DFT results

Q: What does DFT-LDA give for CaPbSeO6 [P312]?
A: The harmonic mean of the directional hole effective masses is 4.078 m0, the VRH shear modulus G is 51.99 GPa, the Young's modulus (Voigt–Reuss–Hill average) is 134.3 GPa, the elastic stiffness constant C11 is 236.8 GPa and the elastic stiffness constant C12 is 119.8 GPa.

Q: What does GGA-PBEsol give for BaPb2Br5Cl [Cm] (remark: doubtful)?
A: The harmonic mean of the directional hole effective masses is 2.631 m0.

Task: estimate the PBEsol+U+D4 result for ordered Zn0.5Hg0.5S [P3m1] (remark: doubtful: the gap is so narrow that the bands may be inverted).
Answer: harmonic mean of the directional hole effective masses 0.170 m0

Task: estimate the r²SCAN+D3(BJ) result for Zr2TiSe3H3I3 [Cm].
Answer: harmonic mean of the directional hole effective masses 0.996 m0, max. Γ phonon freq. (computed cell) 1111 cm⁻¹ and ZrSeHI–TiSeHI mixing energy (R3m endmembers as reference) 10.68 meV per atom

Task: estimate the BLYP result for Rb2K2HgP2 [R-3m].
Answer: harmonic mean of the directional hole effective masses 1.919 m0

Q: What does DFT-LDA give for In4Al3P6Bi [Cm] (remark: doubtful)?
A: The harmonic mean of the directional hole effective masses is 0.149 m0.

Task: estimate the DFT-LDA result for ordered Rb0.5K0.5Cl [Fm-3m].
Answer: harmonic mean of the directional hole effective masses 1.175 m0, VRH shear modulus G 14.56 GPa, Young's modulus (Voigt–Reuss–Hill average) 37.24 GPa, elastic stiffness constant C11 56.93 GPa and elastic stiffness constant C12 13.55 GPa
In experiments on Rb0.5K0.5Cl (alloy, rock salt, Fm-3m), the shear modulus is 8.34 GPa (300 K, Hill average from single-crystal constants, resonance).

Task: estimate the rev-vdW-DF2 result for CaSbS2Br [C2/m].
Answer: harmonic mean of the directional hole effective masses 3.210 m0, VRH shear modulus G 18.89 GPa, Young's modulus (Voigt–Reuss–Hill average) 47.53 GPa, ν (Hill average) 0.258 and longitudinal sound speed in the polycrystalline material 3.890 km s⁻¹

Task: estimate the WC result for CdGaAsS [R3m].
Answer: harmonic mean of the directional hole effective masses 0.079 m0

Task: estimate the r²SCAN-L result for KGeP [P3m1].
Answer: harmonic mean of the directional hole effective masses 0.410 m0

Q: What does mTASK give for BaSrW2O8 [I-4] (remark: doubtful)?
A: The harmonic mean of the directional hole effective masses is 2.917 m0.

Q: What does HLE16 give for CaBeAsH [P3m1]?
A: The harmonic mean of the directional hole effective masses is 0.697 m0.

Q: What does AM05 give for Cd6ZnTe7 [R3m]?
A: The harmonic mean of the directional hole effective masses is 0.167 m0.

Q: What does r²SCAN+SOC give for K2HfBrI5 [I4mm]?
A: The harmonic mean of the directional hole effective masses is 0.697 m0.

Task: estimate the GGA-PBEsol result for Ba2SnO4 [Fddd] (remark: doubtful).
Answer: harmonic mean of the directional hole effective masses 1.807 m0

Q: What does GGA-PBEsol give for RbB2NbO6 [R-3] (remark: doubtful)?
A: The harmonic mean of the directional hole effective masses is 2.040 m0.

Q: What does HLE17 give for Mg2CdZn3S6 [P3m1]?
A: The harmonic mean of the directional hole effective masses is 0.827 m0.

Q: What does r2SCAN meta-GGA give for BiSbNb2O8 [I-4]?
A: The harmonic mean of the directional hole effective masses is 1.601 m0 and the max. Γ phonon freq. (computed cell) is 775.1 cm⁻¹.

Q: What does GGA-PBEsol give for RbSrSb [P4/nmm] (remark: doubtful)?
A: The harmonic mean of the directional hole effective masses is 0.880 m0.

Task: estimate the LMBJ result for SnPt2Se6 [C2/m].
Answer: harmonic mean of the directional hole effective masses 0.409 m0

Task: estimate the SCAN result for LiKSTe4 [I-4].
Answer: harmonic mean of the directional hole effective masses 0.842 m0

Task: estimate the MGGAC result for AsGaO2S [P4mm].
Answer: harmonic mean of the directional hole effective masses 0.600 m0

Q: What does r²SCAN+D3(BJ)-ATM give for Na2PdO3 [C2/m] (remark: doubtful)?
A: The harmonic mean of the directional hole effective masses is 2.059 m0.

Task: estimate the AM05 result for Sr3CaSO3 [Amm2].
Answer: harmonic mean of the directional hole effective masses 0.748 m0

Task: estimate the HSE06 hybrid DFT result for MoInOCl4 [C2].
Answer: harmonic mean of the directional hole effective masses 0.967 m0 and maximum spin magnetic moment on a single atom 0.476 Bohr magnetons

Q: What does r2SCAN meta-GGA give for Cs2AlGaF8 [I4/mmm]?
A: The harmonic mean of the directional hole effective masses is 2.287 m0 and the max. Γ phonon freq. (computed cell) is 689.7 cm⁻¹.

Q: What does r²SCAN+D4 give for AgZn2AlS2O2 [Fmm2]?
A: The harmonic mean of the directional hole effective masses is 0.685 m0, the max. Γ phonon freq. (computed cell) is 723.5 cm⁻¹ and the AgZn2AlS4–AgZn2AlO4 mixing energy (I-42m endmembers as reference) is 63.30 meV per atom.

Task: estimate the v2-sregTM result for SrCa2O3 [P-3m1].
Answer: harmonic mean of the directional hole effective masses 0.861 m0

Q: What does r2SCAN meta-GGA give for NaLi4NBr2 [R-3m]?
A: The harmonic mean of the directional hole effective masses is 1.129 m0.

Q: What does HISS+SOC give for MgTl2ZnF6 [Fm-3m]?
A: The harmonic mean of the directional hole effective masses is 1.533 m0, the VRH shear modulus G is 36.35 GPa, the Young's modulus (Voigt–Reuss–Hill average) is 94.76 GPa, the elastic stiffness constant C11 is 119.1 GPa, the elastic stiffness constant C12 is 60.95 GPa and the elastic stiffness constant C44 is 42.20 GPa.

Q: What does GGA-PBEsol give for LiBaScAs2 [I-4m2]?
A: The harmonic mean of the directional hole effective masses is 0.524 m0, the VRH shear modulus G is 25.37 GPa, the Young's modulus (Voigt–Reuss–Hill average) is 64.03 GPa, the elastic stiffness constant C11 is 93.59 GPa and the elastic stiffness constant C12 is 20.20 GPa.

Q: What does r²SCAN+SOC give for ordered Cd0.75Hg0.25F2 [Pm] (remark: doubtful)?
A: The harmonic mean of the directional hole effective masses is 5.614 m0.